DFT results

When an O atom (bonded to 2 In and 1 Ga; 3.93 Å from the defect) at interstitial H (charge +1; as a hydroxyl; nearest metals In at 2.5 Å, In at 2.6 Å, In at 2.8 Å, Ga at 2.9 Å and In at 3.0 Å) in amorphous indium-gallium oxide (2:1 In:Ga) is calculated with LAK on r2SCAN geometries (remark: such values missed their lab check; a learned potential made the glass; includes a lasting rearrangement of the glass), the quadrupole coupling C_Q of ¹⁷O is 4.19 MHz.
We ran r2SCAN on r2SCAN+rVV10 geometries on a Ge atom (in GeH3; bonded to 3 H, and to Al of the surface) of the adsorbed product of the step GeH4 → GeH3* + H* on adsorbate-free Al (111) facet (coverage 0.91 per nm²) (remark: the product may have lower forms) and found that its Bader charge of Ge (ground state) is 0.44 e, its Bader charge of Ge (with the core hole, counting its charge) is 0.53 e and its adsorbate's gain of Bader electrons with the core hole (which overstates the charge transfer) is 0.54.
We ran rev-vdW-DF2 on the reaction H2O2* → OOH* + H* on Ir(111) precovered with 1.9 (MeCp) per nm² (1.61 nm² cell) (remark: this method missed its lab check on clean surfaces' barriers; any barrier to entering the layer is left out) and found that its energy of the transition state relative to the gas-phase reactant is -0.29 eV.
We ran rev-vdW-DF2 on Mg substituted for one Ta atom 3.3 Å beneath the N-terminated (10-11) surface of ε-TaN (remark: this method missed its lab check on pure metals) and found that its substitution energy (Mg taken from solid Mg, Ta returned to solid Ta) is 1.91 eV.
We ran DFT-r2SCAN on Ru2Al3 (I4/mmm) (remark: not checked against measurements) and found that its bulk ballistic conductance per area at 300 K (along [1-1-1]) is 0.327 ×10¹⁵ S/m².
We ran RPBE//rev-vdW-DF2 on bond cleavage in AlH(CH3)2* yielding Al(CH3)2* and H* on the Al/Ir-terminated (110) facet of IrAl decorated with Ir adatoms at 15.6 nm⁻² (1.02 nm² cell) and found that its energy of the transition state relative to the gas-phase reactant is -1.98 eV.
When the aqueous cleavage of the Si-O bond of SiF3-OSiH3 (a cluster model of SiO2) by OH⁻ (6 further explicit waters, etchant at 1 mol/L, associative path) is calculated with ωB97M-V/SMD//B3LYP-D4 (remark: this method missed its lab check; no saddle was found, so a constrained structure stands in for it), the Gibbs energy of the first transition state relative to the separated reactants (Si-O forms and H transfer, 25 °C) is 29.2 kJ/mol.
We ran HSE06-D3(BJ) on r2SCAN+rVV10 geometries on a bilayer of α-In2Se3-type In2S3 (fourfold side down) on α-In2Se3-type In2S3 (fourfold side up) in AcBbA AbBcA stacking (at -2% biaxial strain, sites lettered from the bottom, anions in capitals) (remark: not checked against measurements; a layer's own planes slip at some shifts, so it may keep its form only by symmetry; sensitive to the layer spacing, which this method didn't relax) and found that its energy relative to AcBbA BcCaB stacking is 118.14 meV per unit cell.